Computed values

[HSE06@PBE] ordered BiBr₀.₅ClI₁.₅, 2D sheet (remark: doubtful): VBM depth below vacuum = 7.33 eV
[DFT-PBE] alpha-SSn (010) (Pnma), 4.0 Å thick film: VBM depth below vacuum = 5.07 eV [measured: SSn (Pnma): ionisation energy 4.71 eV (single crystal, 300 K, XPS)]
[PBE+D3(BJ)] HfSSe (C2/m), 2D sheet, N = 3 layers: VBM depth below vacuum = 5.66 eV
[r²SCAN+rVV10] BiSb₅Se₂Te₇ (Cm), 2D sheet, N = 2 layers (remark: doubtful): VBM depth below vacuum = 5.14 eV